First-principles data

We ran r2SCAN meta-GGA on Co3Nb2Rh3 (space group Pmmm) and found that its magnetic moment is 0.42 μ_B/atom.

We ran r2SCAN meta-GGA on MgSc4Zn5 (space group P4/mmm) and found that its width of the hyperbolic frequency range is 0.00 eV and its avg. Im ε_inter for λ from 800 to 2500 nm is 29.

When HfPd3Sb4Sr2 (space group P-4m2) is calculated with r2SCAN meta-GGA, the reflectance dip wavelength is 520 nm and the dip reflectance is 36 %.

When Ca2N2Sn3Sr5 (space group Cmmm) is calculated with r2SCAN meta-GGA, the unsigned quadrupole coupling constant (QCC) of N is 0.486 MHz and the highest-frequency N NQR line is 0.377 MHz.

We ran r2SCAN meta-GGA on Au2Ga2HfSc (space group P-6m2) and found that its rigidity modulus is 57.8 GPa, its Young's modulus E is 150 GPa, its Poisson's ratio (μ) is 0.30, its mass per unit volume is 11.5 g/cm3, its bulk modulus B is 122 GPa and its universal elastic anisotropy index is 0.29.

We ran r2SCAN meta-GGA on FeNbPtRu (space group Pmmm) and found that its orbital-resolved DOS at EF for Nb 4d (eV⁻¹ per Nb atom) is 0.33, its orbital-resolved DOS at EF for Fe 3d (eV⁻¹ per Fe atom) is 0.69, its orbital-resolved DOS at EF for Ru 4d (eV⁻¹ per Ru atom) is 0.42 and its orbital-resolved DOS at EF for Pt 5d (eV⁻¹ per Pt atom) is 0.17.

When Ni2YZn4 (space group P4_2/mnm) is calculated with r2SCAN meta-GGA, the spectral reflectance R(λ) at 450 nm is 56 %, the spectral reflectance R(λ) at 550 nm is 58 %, the spectral reflectance R(λ) at 633 nm is 62 % and the spectral reflectance R(λ) at 650 nm is 63 %.

We ran r2SCAN meta-GGA on ScSe3Y2 (space group Immm) and found that its number of electrons in occupied 4d states per Y atom is 2.2, its number of electrons in occupied 3d states per Sc atom is 1.9, its normalized first moment of the occupied Sc 3d projected density of states about EF is -3.02 eV, its number of electrons in occupied 4p states per Se atom is 4.6 and its normalized first moment of the occupied Se 4p projected density of states about EF is -5.30 eV.